B on Ga's site next to interstitial Be in wurtzite GaN in P63mc (charge +1, spin 1/2, about Cs symmetry, nucleus: Ga with 4 N at 1.93 to 1.95 Å, 4.81 Å from the atom with the most spin, mean of 2 alike) was studied in r2SCAN on HSE06 geometries (remark: this charge is never the stable one), where its quadrupole coupling eQVzz/h of ⁶⁹Ga equals 2.77 MHz and its net spin on the atom (in its Voronoi cell) equals 0.006 electrons. Within DD-PBE0 on HSE06 geometries, the zinc–titanium complex (Zn_{Ga}–Ti_{Ga}) in beta-Ga2O3 in C2/m (charge +1, spin 1/2, on the Ga site with 4 O at a mean 1.84 Å and the Ga site with 6 O at a mean 2.00 Å, about C1 symmetry, nucleus: Ga with 6 O at 1.93 to 2.07 Å, 2.04 Å from the atom with the most spin) (remark: the sign means little, as η is near 1) is found to have a quadrupole coupling eQVzz/h of ⁶⁹Ga of 11.2 MHz.